amorphous InGaZnO₄, Zn atom (neighbours O at 1.86 and 1.92 Å; nearest metal Ga at 2.70 Å; 1.83 Å from the defect) with the most spin in its sphere at an O vacancy (charge +1; the missing O was bonded to 1 Ga and 2 Zn; nearest metals Zn at 1.8 Å, Ga at 1.8 Å, Zn at 2.3 Å, Zn at 2.6 Å and Zn at 3.2 Å) / r2SCAN (remark: a learned potential made the glass; it may ionize in a larger cell; this form is never the stable one in HSE06) / local s spin magnetization inside the PAW sphere 0.072 electrons / p-projected spin density integrated over the atomic PAW sphere 0.057 electrons / l = 2 spin population in the atom's PAW augmentation sphere 0.010 electrons